| crystal | symmetry | case | theory | remark | result |
|---|---|---|---|---|---|
| PtS₃Se₅Sn₃ | P3m1, trigonal | - | HSE06 hybrid DFT | doubtful: it includes the strain energy of another functional's geometry | formation enthalpy -0.39 eV atom⁻¹ |
| WAlO4 | Cmmm | - | HSE06 hybrid DFT | - | lowest q = 0 optical phonon frequency ν_opt (minus sign if imaginary) 168.2 cm^-1 |
| AlBa₄InLa₂O₂ | I4/mmm, tetragonal | - | HSE06 hybrid DFT | - | elastic tensor component C33 69.49 GPa; elastic tensor component C44 33.65 GPa; Poisson's ratio (Hill) 0.255; longitudinal sound velocity vl (polycrystalline) 3.738 km s⁻¹; transverse wave speed cT in a polycrystalline solid 2.143 km s⁻¹; ΘD (elastic) 227.3 K |
| Ag3SO4F | P-43m | at 8 GPa | DFT (PBEsol) | without LO-TO splitting | highest phonon wavenumber at q = 0 (without LO–TO splitting) 1060 cm^-1 |